harmonic transition-state theory on optB88-vdW//rev-vdW-DF2 predicts that the reaction Zr(CH3O)(MeCp)2(CH3)* + H* → Zr(CH3O)(MeCp)2* + CH4* on Si-terminated ZrSi2(021) (axes c < a < b) (remark: the same calculation in rev-vdW-DF2 missed its lab check on barriers; the saddle is only one stage's, and another may be higher; DFT didn't follow the whole path) has a log₁₀(k1/s⁻¹), forward step, per site with θ = 1 for each adsorbed reactant, T = 200 °C of -3.1, a log₁₀(k1/s⁻¹), forward step, per site with θ = 1 for each adsorbed reactant, T = 300 °C of -0.1, a log₁₀(k1/s⁻¹), forward step, per site with θ = 1 for each adsorbed reactant, T = 400 °C of 2.0 and a log10 of the site-normalized backward rate constant in s⁻¹ at unit coverages, 300 °C of -5.0.

r2SCAN+rVV10//rev-vdW-DF2 predicts that the reaction Rh(acac)(cod)* → Rh(cyclo[CH2CH2CHCHCH2CHCHCH])(acac)* + H* on Rh(211) precovered with 4.5 Si per nm² (1.78 nm² cell, acac: acetylacetonate, cod: 1,5-cyclooctadiene) (remark: the same calculation in rev-vdW-DF2 missed its lab check on clean surfaces' barriers; the slab's lower magnetic state isn't used) has an intrinsic activation energy of the surface step, from the adsorbed reactant of 1.01 eV and an apparent activation energy relative to the gas-phase reactant of -3.01 eV.

HISS predicts that Se on Si's site near the interface of pseudomorphic Si0.75Ge0.25 on Si(001) (2.1 Å into the Si0.75Ge0.25 from interface 1, at a site bonded to 4 Si) (remark: one site in one model; shallow levels aren't counted) has an energetically favoured charge state with EF at the top of the Si0.75Ge0.25 valence band of 2 e and a stable charge q at the Si0.75Ge0.25 conduction-band edge Fermi level position of 0.00 e.

r2SCAN meta-GGA gives an extra Ge atom in amorphous TiO2 (Fermi level at mid-gap) (remark: not checked against measurements; a learned potential made the glass) an energetically favored charge state of 4 e.

LDA on r2SCAN+rVV10 geometries gives a tetragonal KNbO3(001) thin film (space group P4mm) with vanadium (001) top and bottom electrodes shorted together (17 cation planes thick, ending in KO, bcc V strained to fit the film, started as one domain, polarity named as it started) (remark: the same calculation in HSE06 missed its lab check; the electrode is strained by up to 5.8%; the film split into two opposed domains, so its polarization and field are only means; sensitive to the k-mesh; carriers spilled into the film in r2SCAN+rVV10, so barriers and fields reflect a pinned band edge, not the interface; rough, as the potential in the film isn't linear) an electron barrier height for polarization directed away from the interface of -0.49 eV, an electron barrier height for polarization directed toward the interface of -0.50 eV, a hole barrier height for polarization directed away from the interface of 1.98 eV and a p-type Schottky barrier with polarisation pointing towards the interface of 1.99 eV.

HSE06 ΔSCF on r2SCAN geometries gives an In atom (with a share of the trapped electrons; neighbours O at 2.09, 2.22, 2.24 and 2.27 Å; nearest metal Ga at 2.66 Å; 2.82 Å from the defect) at an O vacancy holding one H (charge -1; as H on metal; the missing O was bonded to 1 In and 2 Ga; nearest metals Ga at 2.0 Å, Ga at 2.2 Å, In at 2.3 Å, In at 2.8 Å and In at 3.5 Å) in a-InGaO (In:Ga = 1:1) (remark: not checked against measurements; a learned potential made the glass; metals trap two of the electrons, and in HSE06 such forms are almost never as stable as charge +1; includes a lasting rearrangement of the glass; without the cell's charged background, about 0.2 eV higher per unit of positive charge) an In 3d core-level shift (CLS) from the mean In binding energy in the pristine film of -0.31 eV.

r2SCAN+rVV10 predicts that the ligand transfer F* + SiCl2(CH3)2 → Cl* + SiFCl(CH3)2, which hands Cl to a top Li atom (originally bonded to 5 F) on LiF(100) (1.18 nm² cell) (remark: this method missed its lab check on barriers; a lower path may exist) has an Ea from the adsorbed state of 0.91 eV, an ETS relative to the separated reactants of 0.51 eV and an Ea,reverse relative to an intermediate of 0.27 eV.

HSE06 on r2SCAN geometries predicts that an O atom (bonded to 1 Ga and 3 Zn; 2.72 Å from the defect) at an O vacancy (charge 0; the missing O was bonded to 4 Zn; nearest metals Zn at 1.6 Å, Zn at 1.7 Å, Zn at 1.9 Å, Zn at 2.4 Å and Zn at 3.1 Å) in a-GaZnO (Ga:Zn = 1:5) (remark: such values missed their lab check; a learned potential made the glass) has a ¹⁷O NMR quadrupolar coupling parameter C_Q of -2.50 MHz.

r2SCAN+rVV10 gives Ta/Cu(110) (single adatom, 3% biaxial compression) (remark: not checked against measurements; the adatom is metastable, as it's lower once it enters or rearranges the surface; the adatom is partly embedded, or the surface buckles under it) a hopping barrier along the easiest diffusion direction of 0.384 eV, an adatom migration barrier for hopping in the second most favourable direction of 2.561 eV and an energy barrier for the exchange mechanism with a surface atom of 0.174 eV.

optB86b-vdW on r2SCAN geometries predicts that vacancy-mediated tungsten diffusion in orthorhombic titanium monosilicide (TiSi) in Pnma (on the Ti site, paired with a V_Ti, axes b < c < a) (remark: not checked against measurements) has a solute–vacancy binding energy (positive = attractive) of 0.27 eV.

PBEsol ΔSCF on r2SCAN+rVV10 geometries predicts that a Si atom (in F3Si; bonded to 3 F, and to O of the surface) of reacted SiF4 (split into F3Si (on O and Ti) and F (on Ti)) on clean anatase TiO2(101) (adsorbed at an areal density of 0.86/nm²) (remark: not checked against measurements; other products may be lower) has an EB(Si 2p3/2) − EB(Si 2p3/2 of Si bonded to 4 F in gas-phase SiF4) of -2.46 eV.

rev-vdW-DF2 predicts that the band of the Si-O stretch of O bonded to Hf and Si (mixed with the O-C stretch of CH2 bonded to C and O; one mode per cell) at the reacting site after the step O-H* + Hf(OEt)4 → O-Hf(OEt)3* + EtOH on α-cristobalite SiO2(101) surface with 4.9 single silanol groups per nm² (computational cell 1.6 nm² in area) (remark: not checked against measurements; the product may have lower forms) has an IR intensity per cell from the dynamic dipole normal to the surface of 290 km/mol.

LAK on r2SCAN geometries gives Ga-doped MgZnO2 (Pmc2₁), 12.5% Ga_Zn, 2.6×10²¹ cm⁻³ (ordered-alloy model without spin-orbit coupling, periodic arrangement of neutral dopant atoms, undoped bulk r2SCAN cell dimensions) (remark: the same calculation in HSE06 missed its lab check) an optical effective mass along a of the undoped host in the rigid-band approximation at the same electron concentration of 0.587 m₀, a rigid-band optical effective mass of the undoped host along the b axis at the same electron density of 0.606 m₀ and an electron optical mass parallel to c for the rigid-band host at equal carrier concentration of 0.596 m₀.

r2SCAN+rVV10 predicts that Ru_3/α-Al2O3(0001) (fluorinated surface, 15.3 bridging F nm⁻²) (lowest in energy among the heaped or upright isomers) (remark: a lower structure may have been missed) has a shortest Ru-Ru bond length in the cluster of 2.30 angstrom, a d_min to surface F of 2.61 angstrom, a net Bader charge of the cluster of 0.05 e, a Σm_Hirshfeld over the cluster atoms (spin only) of 7.9 μB and an E_adh (vs. isolated cluster at its as-adsorbed geometry, positive if bound) of 0.50 eV.

r2SCAN+rVV10 gives Tb-doped tetragonal (P42/nmc) HfO2 with Tb on 18.8% of cation sites and compensating vacancies on 4.69% of O sites (zero stress, one Hf26Tb6O61 special quasirandom structure (SQS)) (remark: this method missed its lab check; the tetragonal cell is distorted, and is tetragonal only on average; linear only in small fields; functionals disagree widely; nearer to cubic than to tetragonal) a tr(ε^S)/3 (static, relative) of 30.4, a minimum principal value of the static relative permittivity tensor at fixed strain of 25.3, an intermediate principal component of the static permittivity tensor (clamped) of 27.8 and a maximum principal static dielectric constant, strain-clamped of 38.1.

HSE06 hybrid DFT predicts that a hydrogen–calcium defect pair (H_i–Ca_Hf) in monoclinic hafnium oxide (charge 0, spin 1/2, about C1 symmetry, nucleus: Hf with 7 O at 2.04 to 2.24 Å, 3.45 Å from the atom with the most spin, mean of 2 alike) (remark: this charge is never the stable one; the isotropic part lacks core polarization) has a ¹⁷⁷Hf A-tensor eigenvalue of smallest magnitude of -7.14 MHz, a hafnium-177 hyperfine interaction tensor eigenvalue with the middle absolute value of -8.05 MHz and a ¹⁷⁷Hf principal hyperfine coupling constant (largest in magnitude) of -8.64 MHz.

HISS gives an O vacancy near the interface of HfO2/SiO2 on Si(001) (model 2) (1.1 Å into the amorphous HfO2 from interface 3, the second interface of SiO2 with HfO2, at a site bonded to 2 Hf + 1 Si) (remark: one site in one model; one charge is only metastable; the same calculation in HSE06 missed its lab check) a thermodynamic transition level ε(+1/0) relative to the Si valence band maximum of -0.10 eV.

TASK predicts that interstitial oxygen near the interface between amorphous HfO2 and the underlying amorphous InGaZnO4 (1.1 Å into the amorphous HfO2 from interface 2, bonded to 1 Hf + 1 O + 1 Zn at charge +2, bonded to 3 Hf at charge -2) (remark: one site in one model; a metastable level in HSE06; the glass itself may hold the carrier; its depth differs with its charge; the same calculation in HSE06 missed its lab check) has a Fermi level above the amorphous InGaZnO4 VBM at which charge states +2 and +1 have equal formation energy of 0.52 eV.

harmonic transition-state theory on RPBE//rev-vdW-DF2 predicts that the reaction Ti(N(CH3)2)2Cl2* → Ti(CH3NCH2)(N(CH3)2)Cl2* + H* on Si/Ti-terminated Ti5Si3(0001) (remark: the program warned about an electronic state; the barrier may be far too high, as the path may not begin at the reactant's lowest pose; it probably has a faster way to split) has a 200 °C forward rate constant, log10(k/s⁻¹) of 6.9, a 300 °C forward rate constant, log10(k/s⁻¹) of 8.0, a 400 °C forward rate constant, log10(k/s⁻¹) of 8.7, a log10 of the site-normalized backward rate constant in s⁻¹ at unit coverages, 300 °C of -0.8 and a log10 of the reaction probability per incident gas molecule at 300 °C of -3.3.

HSE06//r2SCAN+rVV10 predicts that the reaction O(g) → O(surface) on initially clean GaAs(110) after adsorption of 17.7 O atoms per nm² (periodic surface cell, 1.35 nm² in area) (remark: r2SCAN+rVV10 missed its lab check on metals; a rebuilt layer, which a real surface needn't reach) has an integral reaction energy at this coverage, averaged from zero coverage of -4.97 eV.

ωB97X-D3(BJ) predicts that the protonolysis reaction PtF6(g) + CH3OH(g) → Pt(CH3O)F5(g) + HF(g) has a relative entropy of the step-2-of-2 transition state with respect to the separated reactants at 298 K and 1 bar, triplet pathway of -117.4 J/(mol K) and a ZPE(TS) − ZPE(reactants), triplet path, step 2 of 2, reactants at infinite separation of -8.3 kJ mol⁻¹.

binary-encounter-Bethe (BEB) theory on G0W0 levels//ωB97X-D3(BJ) predicts that gaseous Me2S (name: dimethyl sulfide) (remark: not checked against measurements) has a Maxwellian-averaged ionization rate coefficient at an electron temperature of 2 eV of 4.1e-16 m³/s, a Maxwellian-averaged ionization rate coefficient at an electron temperature of 3 eV of 2.8e-15 m³/s, a Maxwellian-averaged ionization rate coefficient at an electron temperature of 5 eV of 1.6e-14 m³/s and a Maxwellian-averaged ionization rate coefficient at an electron temperature of 10 eV of 7.9e-14 m³/s.

HSE06 on r2SCAN geometries predicts that a single interstitial Ni atom in a-La2Si2O7 (net charge +1, Fermi energy at midgap, cell average over ground-state sites) (remark: not checked against measurements; a learned potential made the glass; the glass settled further in some cells) has a solution energy (atomic Ni reference) of -3.19 eV.

HSE06 hybrid DFT gives an interstitial fluorine atom (F_i) in ordered inverse spinel zinc orthostannate in P4122 (remark: a lower state may be missing; this method missed its lab check) a lowest stable charge state of -1 e.